DFT results

compound; symmetry; case; method; result; measured
K3Sb; P6_3/mmc, No. 194; -; PBE0@PBE; theoretical E_g (direct) 1.649 eV; band gap 1.1 eV (hexagonal, Na3As type, n-type)
GeSi4C4Sn; R3m; -; SevenNet-0 (machine-learned potential); E_form 0.2 eV/atom; -
B3P2Sb; P3m1, No. 156; -; PET-OMat-S (machine-learned potential); E_form 0.0 eV/atom; -
AlGa; P4/mmm; at 2 GPa; DFT-PBE; "length of lattice vector a 2.948 Å; unit-cell edge length c 3.923 Å; ρ 4.709 g cm⁻³; average nearest-neighbor distance ⟨d_NN⟩ 2.863 Å; minimum first-shell distance around Ga 2.863 Å; maximum distance from Ga to its first-shell neighbors 2.948 Å"; -
PbTiO4; Cmmm, No. 65; -; PW91; electron effective mass m* 0.29 m_e; -
SrLa2SnO6; P2_1/c, No. 14; -; DFT-PBEsol; electron effective mass m* 0.51 m_e; -
Ag6InSn; P4/mmm; -; DFT (LDA); K_0 116 GPa; -
Hf2Zr2NbC3N2; Imm2; -4.5% biaxial strain in the (100) plane, other dimensions held; DFT-PBEsol; "density of states N(E) averaged over approximately E_F ± 0.2 eV 0.243 states/eV per atom; total energy per atom referenced to zero strain 113.0 meV atom⁻¹; mean biaxial stress (tension positive) -37.53 GPa"; -